Calculated properties

Q: What does DD-PBE0 give for F_O in amorphous In-Ga-Zn-O (In:Ga:Zn = 3:1:1) (O site, originally CN = 3 with r(O–In) = 2.06, 2.06, 2.17 Å) (remark: a learned potential made the glass; not checked against measurements; one site in one model; one of its charges may have a lower form; it settled at another place or with other bonds; includes a lasting rearrangement of the glass)?
A: The (+/-) CTL below the CBM is -0.25 eV.

Task: estimate the DD-r2SCAN result for F in an interstitial position paired with Mg replacing Si in 4H-silicon carbide (at the k site of Si, total magnetic moment 1 μ_B for q = 0 and 0 μ_B for q = -1) (remark: one vibration describes it poorly; such values missed their lab check).
Answer: S_HR in charge state 0, from the geometry of charge state -1 13, effective phonon energy ħΩ in charge state 0, along the 0/-1 configuration coordinate 31 meV, S_HR in charge state -1, from the geometry of charge state 0 17, effective phonon energy ħΩ in charge state -1, along the 0/-1 configuration coordinate 26 meV and PL band width W(0 K) for electron capture by the 0 state 0.32 eV

Q: What does r2SCAN+rVV10//rev-vdW-DF2 give for CH₃CH₂I(ads) → CH₃CHI(ads) + H(ads) on Ir(111) at a CH₂CHCH₂ precoverage of 2.9 nm⁻² (lateral cell area: 1.03 nm²) (remark: not checked against measurements)?
A: The reaction energy at infinite separation of the adsorbed species is -0.30 eV.

Task: estimate the r2SCAN on HSE06 geometries result for Mg on Zr's site next to Nb on Zr's site in monoclinic ZrO2 [P21/c] (charge -2, spin 1/2, about C1 symmetry, nucleus: O with 1 Zr at 1.98 Å, 1 Nb at 1.99 Å and 1 Mg at 2.16 Å, 1.99 Å from the atom with the most spin).
Answer: net unpaired spin inside the atomic Voronoi polyhedron 0.033 electrons

Task: estimate the LAK on r2SCAN geometries result for an In atom (bonded to 6 O; 3.78 Å from the defect) at an O vacancy with one H 2.9 Å away (charge -1; as H on metal; the missing O was bonded to 2 In, 1 Ga and 1 Zn; the metals nearest to the vacant site are Ga at 1.6 Å, In at 1.9 Å, Zn at 2.3 Å, In at 2.3 Å and Zn at 3.0 Å) in amorphous indium gallium zinc oxide with an atomic ratio of In:Ga:Zn = 2:1:1 (remark: such values missed their lab check, which had only other elements; a learned potential made the glass; it may ionize in a larger cell; metals trap two of the electrons, and in HSE06 such forms are almost never as stable as charge +1).
Answer: C_Q(¹¹⁵In) -218 MHz

Q: What does r2SCAN+rVV10 give for the reaction SiH3(NiPr2) → SiH3* + NiPr2* (dissociative adsorption) on clean m-HfO₂(1̄11) (lateral cell size 1.31 nm²) (remark: charges from the smooth valence density)?
A: The net charge on the reacting Hf atom from Bader analysis of the transition state is 2.66 e, the net charge on the reacting O atom from Bader analysis of the transition state is -1.49 e, the net charge on the reacting Si atom from Bader analysis of the transition state is 2.76 e and the net charge on the reacting N atom from Bader analysis of the transition state is -1.25 e.

Task: estimate the r2SCAN+rVV10 result for the band of the Al-O stretch of O bonded to two Al and Ru (mixed with the Ru-O stretch of O bonded to two Al and Ru; one mode per cell) at the reacting site after the step O-H* + RuCp2 → O-Ru(C5H5)* + CpH on hydroxylated α-Al2O3(0001), with 15.3 bridging OH per nm² (1.4 nm² cell) (remark: the product may have lower forms).
Answer: d_avg of the bonds involved in the stretching mode 1.771 angstrom, Cartesian harmonic force constant k coupling the two atoms along their bond 13.2 eV/Å² and share of the assigned vibration in the band 61 %

Task: estimate the HISS result for a Si dangling bond (backed by two C and one N) with added OH near the interface of nitrided SiO2 on 4H-SiC(11-20) (d = 0.7 Å into 4H-SiC from interface 1) (remark: one site in one model; shallow levels aren't counted; a lower structure may be missing; its depth differs with its charge).
Answer: lowest-energy charge state throughout the 4H-SiC gap 0.00 e

Task: estimate the DFT (PBEsol) result for Mg_Sc at the Σ5 (310)[001] STGB in L1₂ Al₃Sc (one impurity atom per 1.06 nm²) (remark: not checked against measurements).
Answer: min E_seg vs. substitutional solute in bulk Al₃Sc (E_seg < 0: segregation favored) -1.03 eV

Q: What does r2SCAN with a full core hole give for an O atom (of a hydroxyl; neighbours In at 2.22 Å (which has 5 O), Ga at 2.22 Å (6 O), In at 2.43 Å (6 O); H at 0.971 Å; 0.97 Å from the defect) at interstitial H (charge +1; as a hydroxyl; nearest metals In at 2.6 Å, Ga at 2.6 Å, In at 2.7 Å, In at 2.8 Å and In at 3.5 Å) in a-In-Ga-O (cation ratio In:Ga = 2:1) (remark: such values missed their lab check; a learned potential made the glass)?
A: The shift in the O K-edge absorption threshold with respect to the same atom without the defect is 1.75 eV and the O K-edge NEXAFS centroid shift referenced to the same atom without the defect is 0.65 eV.

Q: What does binary-encounter-Bethe (BEB) theory on G0W0 levels//ωB97X-D3(BJ) give for gaseous SiMeI (name: iodo(methyl)silicon) (remark: not checked against measurements)?
A: The electron-impact ionisation rate coefficient for Maxwellian electrons at kT = 2 eV is 7.7e-16 m³/s, the electron-impact ionisation rate coefficient for Maxwellian electrons at kT = 3 eV is 5.1e-15 m³/s, the electron-impact ionisation rate coefficient for Maxwellian electrons at kT = 5 eV is 2.7e-14 m³/s and the electron-impact ionisation rate coefficient for Maxwellian electrons at kT = 10 eV is 1.2e-13 m³/s.

Q: What does r2SCAN with HSE06 band edges give for Pb replacing Hf in HZO [#4] (ordered compound, μ_i set to the pure elements) (remark: not checked against measurements)?
A: The formation energy with the Fermi level at midgap is 8.82 eV and the energetically most favorable charge state, Fermi level halfway between VBM and CBM is 0.00 e.

Q: What does HSE06+D3(BJ)//r2SCAN+rVV10 give for Zn_6 cluster on the clean MgO(100) surface (lowest-energy isomer identified, without surface reaction) (remark: the same calculation in r2SCAN+rVV10 missed its lab check; a larger cell may hold a lower, longer shape; the flat form isn't level)?
A: The cluster binding energy per atom vs. separated adatoms on the surface (positive = bound) is 0.26 eV, the binding energy per atom relative to free atoms (positive = bound) is 0.58 eV and the E_frag (4 + 2 atoms, fragments adsorbed) is 0.61 eV.

Q: What does PBEsol ΔSCF on r2SCAN geometries give for Re replacing Ga in β-gallium oxide [#12] (charge +4, on the Ga site with 4 O at 1.84 to 1.87 Å, atom: O with 1 Re at 1.75 Å, 1.7 Å from the defect) (remark: such values missed their lab check; less sure, as charge may have moved towards the hole)?
A: The O 1s binding energy shift with respect to the corresponding site in the pristine bulk is 2.93 eV and the O 1s BE shift referenced to the mean over O sites in the pristine host is 2.71 eV.

Q: What does r2SCAN+rVV10 give for a lone Co adatom on the Ge-alloyed Cu(111) surface, with Ge in 25% of top-layer sites (remark: the added element's arrangement is assumed)?
A: The shortest adatom–Cu bond length at the saddle point of the hop with the lowest activation energy is 2.30 angstrom, the adatom height at the transition state of the easiest hop, relative to the clean surface's outermost atom is 1.58 angstrom, the net atomic charge from Bader analysis at the saddle of the easiest hop is 0.21 e and the magnitude of the adatom's Hirshfeld spin moment at the transition state of the lowest-barrier hop is 2.04 μ_B.

Task: estimate the r2SCAN+rVV10 result for a neutral Y atom on Al's site in AlN (0001̄) surface, 2×2, Al adatoms, otherwise adsorbate-free (lateral cell area of 1.00 nm²) (remark: this method missed its lab check).
Answer: energy of segregation from the sixth atomic layer into an adatom's place, negative when favourable -3.19 eV, total-energy difference E_2nd layer − E_6th layer -2.50 eV and segregation energy from layer 6 to layer 4, negative if favorable -0.05 eV

Task: estimate the optB88-vdW//rev-vdW-DF2 result for Ru(MeCp)2 adsorbed on Ru(0001) precovered with 10.1 H per nm² (lateral cell area: 1.59 nm²) (remark: the same calculation in rev-vdW-DF2 missed its lab check on clean surfaces; the search may have missed a lower arrangement of the layer).
Answer: energy of adsorption (negative = exothermic) -1.11 eV and ΔΔE_ads vs. clean surface (positive = weaker binding) 0.15 eV

Task: estimate the HSE06 hybrid DFT result for an O vacancy near the interface of orthorhombic Hf0.5Zr0.5O2(100) on amorphous Al2O3 (2.1 Å into the orthorhombic Hf0.5Zr0.5O2 from interface 2, at a site bonded to 1 Hf + 2 Zr) (remark: one site in one model).
Answer: total spin magnetization in charge state -1 1 μ_B, minimum Zr–Zr distance across the vacancy (q = -1) 3.26 angstrom and Hirshfeld spin moment of the Zr atom carrying the most spin, charge state -1 0.27 μ_B

Q: What does r2SCAN meta-GGA give for a free-standing 1.3 nm diameter [001] nanowire of HfSi2 [Cmcm] (30 atoms per repeat, as Hf10Si20, 300 K, current along the wire) (remark: not checked against measurements)?
A: The ballistic conductance G_b is 5.94 G₀, the Sharvin conductance per unit cross section G_Sh/A is 0.345 ×10¹⁵ S/m², the ballistic conductance per unit area normalised by its bulk value is 0.826 and the electrical conductivity normalized to the bulk value for the same constant relaxation time is 0.432.

Q: What does r2SCAN+rVV10 give for Mg_4 on H-terminated Si(100)-(2×1), one H per dimer atom (not reacted with the substrate) (remark: this method missed its lab check; rests on an intact structure that is metastable against reacting with the surface)?
A: The E_upright/heaped − E_flat is 0.27 eV.

Task: estimate the r2SCAN meta-GGA result for an O atom (bonded to 1 In and 2 Ga; 3.84 Å from the defect) at an O vacancy (charge 0; the missing O was bonded to 3 Ga; nearest metals Ga at 1.5 Å, Ga at 1.7 Å, Ga at 1.9 Å, Ga at 3.6 Å and Ga at 3.6 Å) in a-In-Ga-O (cation ratio In:Ga = 1:5) (remark: not checked against measurements; a learned potential made the glass; with the core hole its sign may differ).
Answer: initial-state O 1s binding energy relative to the average for oxygen in the defect-free film -0.50 eV and O 1s BE shift (initial state only, same atom, defective minus pristine) -0.13 eV

Task: estimate the r2SCAN meta-GGA result for Sb replacing La in hexagonal lanthanum oxide [#164] (N↑ − N↓ equivalent to 1 μB at q = +1 and 0 μB at q = 0) (remark: one charge is never the lowest (negative U)).
Answer: offset ΔQ of the potential energy curve minima for charge states +1 and 0 2.44 amu^½ Å and largest atomic displacement between the +1 and 0 charge states 0.13 angstrom

Q: What does r2SCAN on r2SCAN+rVV10 geometries give for a surface Cl atom (bonded to Zn of the adsorbate; 0.8 Å below the adsorbate-free surface's top heavy atom) beside reacted ZnEt2 (split into C2H5ClZn (with Cl from the slab, on Cl) and C2H5 (on Ge)) on (100)-oriented Si₀.₅Ge₀.₅ in the 2×1 dimer reconstruction with one chemisorbed Cl at every dimer atom (surface concentration Γ = 0.82 nm⁻²) (remark: one random arrangement of the alloy; other products may be lower)?
A: The Cl Bader charge (ground state) is -0.65 e and the final-state partial charge on Cl from Bader analysis, including the charge of the core hole is 0.00 e.

Task: estimate the r2SCAN with half a core hole result for an O atom (of a hydroxyl; neighbours In at 2.12 Å (which has 5 O), Zn at 2.24 Å (5 O), In at 2.28 Å (6 O); H at 1.009 Å; 1.01 Å from the defect) at interstitial H (charge +1; as a hydroxyl; nearest metals Zn at 2.5 Å, In at 2.7 Å, In at 2.7 Å, In at 2.7 Å and Zn at 2.9 Å) in amorphous indium gallium zinc oxide with an atomic ratio of In:Ga:Zn = 2:1:3 (broadening = 1 eV, energy calibrated to expt. ZnO peak) (remark: such values missed their lab check; a learned potential made the glass; includes a lasting rearrangement of the glass).
Answer: O K-edge absorption onset at a cross section of 0.25 Mb 532.81 eV, O K-edge XAS centroid (528–548 eV) 539.84 eV, 1st peak energy in O K-XANES (of 3 peaks) 535.2 eV, energy of the 2nd of 3 peaks in the O K-edge XANES 538.2 eV and position of the 3rd of 3 oxygen K-edge X-ray absorption peaks 540.7 eV

Task: estimate the r2SCAN+rVV10//rev-vdW-DF2 result for HCl* → Cl* + H* on Si-terminated NbSi₂(101̄2) with 13.7 F/nm² precoverage (lateral cell area: 1.53 nm²) (remark: not checked against measurements; the surface itself rearranges; may include a further rebuilding of the surface).
Answer: reaction energy at infinite separation of the adsorbed species -1.24 eV

Task: estimate the r2SCAN meta-GGA result for an In atom (bonded to 5 O; to 6 O without the defect; 3.04 Å from the defect) at interstitial H (charge -1; as a hydroxyl; nearest metals Ga at 2.7 Å, Zn at 2.7 Å, In at 2.8 Å, In at 3.0 Å and In at 3.2 Å) in amorphous indium gallium zinc oxide with an atomic ratio of In:Ga:Zn = 10:1:1 (remark: not checked against measurements; a learned potential made the glass; it may ionize in a larger cell; metals trap two of the electrons, and in HSE06 such forms are almost never as stable as charge +1; includes a lasting rearrangement of the glass; without the cell's charged background, about 0.2 eV higher per unit of positive charge; with the core hole its sign may differ).
Answer: initial-state In 1s binding energy relative to the average for indium in the defect-free film -0.45 eV and In 1s BE shift (initial state only, same atom, defective minus pristine) -0.03 eV

Task: estimate the r2SCAN meta-GGA result for a Ga atom (bonded to 4 O and 1 H; to 5 O without the defect; 1.92 Å from the defect) at an O vacancy holding two H (charge 0; as two H on metals; the missing O was bonded to 2 In and 2 Ga; nearest metals Ga at 2.2 Å, Ga at 2.2 Å, In at 2.3 Å, In at 2.8 Å and In at 3.4 Å) in a-In-Ga-O (cation ratio In:Ga = 1:1) (remark: not checked against measurements; a learned potential made the glass; with the core hole its sign may differ).
Answer: initial-state Ga 1s binding energy relative to the average for gallium in the defect-free film 0.54 eV and Ga 1s BE shift (initial state only, same atom, defective minus pristine) 0.45 eV

Task: estimate the HSE06 hybrid DFT result for N_O near the a-Al₂O₃/a-InGaZnO₄ interface (within a-Al₂O₃, 1.4 Å beyond interface 2, first shell of 3 Al) (remark: one site in one model).
Answer: total spin magnetization in charge state +3 0.00 μ_B, d(N–O), shortest bond of the N atom, q = +3 1.432 angstrom and IAO charge of the N atom, charge state +3 -0.20 e

Task: estimate the PW6B95-D3(BJ)//ωB97X-D3(BJ) result for gas-phase ligand exchange between MoO₂Br₂ and TiCl₄ to form MoO₂BrCl and TiBrCl₃ (remark: not checked against measurements; a lower saddle may exist).
Answer: 298 K enthalpy of the transition structure for elementary step 2 of 2 on the singlet PES relative to infinitely separated reactants 17.8 kJ/mol

Q: What does RPBE on rescaled r2SCAN geometries give for P trapped at a vacancy of Ti in TiC [Fm-3m] (P next to 4 C, host C displaced off the lattice sites, including the vacancy's formation, P taken from P2 gas, removed Ti referred to the pure element) (remark: not checked against measurements)?
A: The dissolution energy neglecting zero-point vibrations is 3.90 eV and the ZPE-corrected solution energy (ZPE from r2SCAN) is 3.97 eV.

Q: What does HSE06-D3(BJ) give for the band of the bend of OH bonded to Si (mixed with the Si-O stretch of OH bonded to Si; one mode per cell) at the reacting site after the step O-HfBr3* + H2S → O-HfBr2(SH)* + HBr (earlier: HfBr4 binds at O-H and loses Br as HBr) on hydroxylated (101) face of α-cristobalite SiO₂ with 4.9 OH nm⁻² present as single silanols (A_cell = 1.6 nm²) (remark: not checked against measurements; the product may have lower forms)?
A: The infrared band strength per cell for out-of-plane polarisation is 12 km/mol.

Task: estimate the r2SCAN molecular dynamics result for the recoil ejection of Pt from the surface of clean Pt(100) surface (1.23 nm² cell at 0 K, one run after an energy transfer of 7.418 eV knocks the outermost Pt outward along the normal, initially 8 Pt–Pt bonds to the surface).
Answer: kinetic energy of the platinum atom's motion normal to the surface at 214.26 fs into the trajectory 0.63 eV and kinetic energy of the platinum atom's motion normal to the surface at 286.26 fs into the trajectory 0.41 eV